Simulation summary

[r²SCAN] CuHg2AlSe4 (Cm), +2% uniaxial strain along [001], other dimensions held: calculated energy gap = 0.00 eV
[MACE-MPA-0 (machine-learned potential)] Ca2IrO6Zn (#146): enthalpy of formation = -1.91 eV per atom
[HSE06+D3] Mo3Se4Te2 (#156), P = 3 GPa: length of lattice vector a = 3.299 Å, c-axis lattice parameter = 19.91 Å, D_calc = 7.599 g/cc, mean nearest-neighbour distance = 2.559 Å, shortest center-to-vertex distance in the Te coordination polyhedron = 2.660 Å, d_max from Te to its first coordination shell = 2.661 Å
[PET-OMAD-S (machine-learned potential)] CaIrPb2 (#63): V/N = 23.8 A^3/atom